Compound; Space group; Case; Method; Remark; Result
InGaZnO4 (amorphous, low density, 5.53 g/cm³); -; O atom (bonded to 1 In, 1 Ga and 2 Zn at 1.87 to 2.30 Å), defect-free, quenched sample 4; HSE06 on r²SCAN geometries; "such values missed their lab check; a learned potential made the glass"; NQCC C_Q for ¹⁷O -1.99 MHz
single GaS sheet placed on a single polar sheet of CuInP2S6; -; √3×√3 on 1×1 cells, rotated by 30°, the polar layer strained to fit, the polar layer's dipole towards GaS, which lies on its side with the Cu; optB86b-vdW; not checked against measurements; "absolute VBM position (referenced to the vacuum above) -6.043 eV; energy of the conduction band bottom with the top-side vacuum level set to zero -4.509 eV"
amorphous TiO2 with 4.1 OH per nm²; -; "reaction O-H* + MoCl5 → O-MoCl4* + HCl at a full inhibitor layer of trimethoxy(propyl)silane (bound by Si(nPr)(OMe)3 + H* → SiC5H13O2* + CH4O; 2.0 per nm²), less one molecule per cell,, 1.46 nm² cell"; HSE06-D3(BJ)//r²SCAN+rVV10; "not checked against measurements; one patch of a glass that a learned potential made"; "TS energy relative to separated reactants -0.51 eV; ETS − EIS, with the adsorbed state as initial state (IS) 1.08 eV; ΔETS = ETS(with inhibitor) − ETS(without inhibitor), best site on each surface 0.61 eV; energy of the adsorbed products relative to the separated reactants -1.50 eV; reaction energy to the fully separated products, referenced to the separated reactants -1.10 eV"
WCoP; Pnma, no. 62; r2SCAN structure, axes b < a < c; PBEsol + Boltzmann transport with a constant mean free path; not checked against measurements; "transverse orbital magnetoresistance Δρ/ρ at Bλ = 100 T nm (averaged over three axes) 2.3 %; transverse orbital magnetoresistance Δρ/ρ at Bλ = 1000 T nm (averaged over three axes) 51 %; orbital Δρ∥/ρ0 averaged over three axes at Bℓ = 100 T·nm 1.1 %; orbital Δρ∥/ρ0 averaged over three axes at Bℓ = 1000 T·nm 18 %"
wurtzite-structure AlN containing 4.17 at.% zinc and 4.17 at.% titanium relative to total cations; -; stress-free, one quasi-random Al44Zn2Ti2N48 cell; PBEsol; not checked against measurements; "a lattice parameter 3.127 Å; c-axis lattice parameter 4.993 Å"
HfZrO4 (HZO); P-1, no. 2; carbon interstitial defect, an ordered alloy; r²SCAN with HSE06 band edges; "a lower state may be missing; a charge may not be stable; the host's gap may be too narrow"; "double donor level (1+/2+) above Ev 3.35 eV; double donor level (1+/2+) below Ec 2.03 eV; donor level (0/1+) above Ev 3.48 eV; donor level (0/1+) below Ec 1.90 eV"
wurtzite-structure GaN containing 25 at.% magnesium and 25 at.% zirconium relative to total cations; -; stress-free, one quasi-random Ga24Mg12Zr12N48 cell; r²SCAN+rVV10; -; "mean Born effective charge of Ga, ⊥ c 2.74 e; mean Born dynamical charge of Ga along [0001] or [001] (c axis) 2.82 e; mean Born effective charge of Mg, ⊥ c 1.91 e; mean Born dynamical charge of Mg along [0001] or [001] (c axis) 2.04 e; mean Born effective charge of Zr, ⊥ c 3.82 e; mean Born dynamical charge of Zr along [0001] or [001] (c axis) 4.30 e"
Te-doped tetragonal Hf0.5Zr0.5O2 (P42/nmc) with 3.12% of the cation sites substituted; -; stress-free, one quasi-random Zr16Hf15TeO64 cell; r²SCAN+rVV10; -; "average Bader charge per Te atom 2.51 e; average Bader charge per Hf atom 2.74 e; average Bader charge per Zr atom 2.70 e; average Bader charge per O atom -1.35 e"
clean (0001) facet of Ru; -; "HfCl4 adsorbed on a full inhibitor layer of butylamine (bound by BuNH2 → C4H10N* + ½ H2; 2.5 per nm²), less one molecule per cell,, 1.57 nm² cell, gas at 10 Pa"; transition-state theory on rev-vdW-DF2//r²SCAN+rVV10; "not checked against measurements; with estimated vibrations"; common logarithm of the fraction of sites occupied by the intact molecule at equilibrium at 250 °C, disregarding reactions 0.0
TiO2 (anatase, 16 f.u.) with Ti partially replaced by 1 Al and 1 Sb; -; lowest arrangement found, stress-free, space group Pmm2, the ideal anatase cell's axes a ≤ b; r²SCAN+rVV10; not checked against measurements; "unit cell parameter a 3.773 Å; lattice parameter b 3.775 Å; c-axis lattice constant 9.557 Å; Vf.u. 34.03 Å³"
gaseous Hf(NMe2)2(OH)⁺; -; singlet, cation of: bis(dimethylamido)(hydroxo)hafnium; ωB97X-D3(BJ); -; "Hirshfeld charge on Hf 1.04 e; lowest Hirshfeld charge on a single dimethylamido ligand 0.03 e; max. Hirshfeld charge per NMe₂ ligand 0.07 e; q_Hirshfeld(OH) -0.14 e"
the asymmetric 77° grain boundary (-7 1 5)/(0 1 -2) in C54 TiSi2; -; with a the shortest axis and c the longest; PBEsol + Landauer transport; "the same calculation in r2SCAN missed its lab check on pure metals' clean boundaries; a form of nearly equal energy has another resistance"; "specific resistance 2.35 fΩ m²; electron reflection coefficient R (mean), (-7 1 5) side incidence 61.3 %; electron reflection coefficient R (mean), (0 1 -2) side incidence 57.1 %; Landauer conductance per unit area 0.2521 ×10¹⁵ S/m²"
clean (110) facet of Mo; -; "reaction MoO2Cl2 → MoO2Cl* + Cl* at a full inhibitor layer of diethyl sulfide (bound by Et2S → C2H5S* + C2H5*; 2.6 per nm²), 1.54 nm² cell"; rev-vdW-DF2//r²SCAN+rVV10; "not checked against measurements; the inhibitors move aside, over an unknown barrier"; energy of the adsorbed products relative to the separated reactants -2.93 eV
amorphous form of Ga2O3; -; "O atom (bonded to 4 Ga; 3.21 Å from the defect) at interstitial H (charge -1; as a hydroxyl; nearest metals Ga at 2.0 Å, Ga at 2.5 Å, Ga at 2.5 Å, Ga at 3.1 Å and Ga at 3.7 Å)"; LAK on r²SCAN geometries; "such values missed their lab check; a learned potential made the glass; metals trap two of the electrons, and in HSE06 such forms are almost never as stable as charge +1"; NQCC C_Q for ¹⁷O -3.22 MHz
gas-phase ion-pair dissociation e⁻ + CHFClBr → CHFCl⁺ + Br⁻ + e⁻; -; -; r²SCAN-D4//ωB97X-D3(BJ); not checked against measurements; thermodynamic threshold (T = 0 K) 7.84 eV
SiO2/Si0.75Ge0.25(001) strained to Si; -; Si dangling bond (backed by two Si and one Ge, a model of the Pb1 centre) near the interface, 1.0 Å into the Si0.75Ge0.25 from interface 1, total charge +1, reaction: Si-H → bare Si + H in a nearby bond; r²SCAN + harmonic transition-state theory; "one path at one site in one model; only H's modes are counted; no tunnelling; the same calculation in HSE06 missed its lab check"; "kH/kD for the reverse reaction at 125 °C 1.8; kH/kD for the reverse reaction at 400 °C 1.6"